Computed values

1. NbO2 (space group P-1): DFT-r2SCAN second-order elastic constant C44 103 GPa, second-order elastic constant C55 108 GPa, second-order elastic constant C66 79.3 GPa, second-order elastic constant C14 11.2 GPa, second-order elastic constant C15 25.9 GPa, second-order elastic constant C16 -40.4 GPa
2. CaSb4Te7 (space group #164): r²SCAN+rVV10 second-order elastic constant C11 74.0 GPa, second-order elastic constant C12 19.3 GPa, second-order elastic constant C13 19.9 GPa, second-order elastic constant C33 37.0 GPa, second-order elastic constant C44 22.2 GPa, second-order elastic constant C14 10.9 GPa
3. Ta4InAlC2 (space group #187): DFT-r2SCAN second-order elastic constant C11 341 GPa, second-order elastic constant C12 115 GPa, second-order elastic constant C13 137 GPa, second-order elastic constant C33 329 GPa, second-order elastic constant C44 139 GPa
4. Ca2Ir2In3 (space group #12): DFT-r2SCAN second-order elastic constant C44 71.3 GPa, second-order elastic constant C55 36.9 GPa, second-order elastic constant C66 28.4 GPa, second-order elastic constant C15 1.7 GPa, second-order elastic constant C25 11.9 GPa, second-order elastic constant C35 20.1 GPa